DFT results

HSE06 gives the Ga_Al–O_i center in α-aluminum(III) oxide (R-3c) (charge +1, spin 1/2, about C1 symmetry, nucleus: Al with 6 O at 1.76 to 1.96 Å, 1.77 Å from the atom with the most spin) (remark: the isotropic part lacks core polarization) an isotropic ²⁷Al hyperfine coupling a of -17.0 MHz and an axial ²⁷Al hyperfine coupling b (A∥ = a + 2b) of 1.83 MHz. HSE06 predicts that the Hf_Al–V_Al center in aluminium nitride (charge 0, spin 1, about Cs symmetry, nucleus: Al with 4 N at 1.87 to 1.89 Å, 1.89 Å from the atom with the most spin, mean of 2 alike) (remark: the isotropic part lacks core polarization) has an isotropic ²⁷Al hyperfine coupling a of -12.8 MHz and an axial ²⁷Al hyperfine coupling b (A∥ = a + 2b) of 0.66 MHz.